Simulation summary

Compound  Space group  System  Functional  Result
cesium lanthanum lead fluoride CsLaPbF6  P3, trigonal  neutral La self-interstitial (La_i), 27-atom supercell  HSE06  calculated widest gap in the density of states around E_F 3.291 eV
ordered YP0.75Sb0.25  Cmmm, orthorhombic  -  BLYP  density of states within about 0.4 eV of the Fermi energy 0.130 states/eV per atom